Computed values

| crystal | system | method | remark | CBM weight on Cl [%] | conduction-band-edge spin splitting ΔE$_c$ (minority − majority) [eV] |
|---|---|---|---|---|---|
| 2H-MoSe2 (P63/mmc) with Cl on 6.25% of the Se sites (2.0×10²¹ cm⁻³) | bulk layered crystal, periodic array of neutral dopants, at the undoped r2SCAN+rVV10 lattice, site symmetry 3m, no spin-orbit coupling | r2SCAN on r2SCAN+rVV10 geometries | not checked against measurements; another form is close in energy, and other methods may prefer it | 2.8 | 0.049 |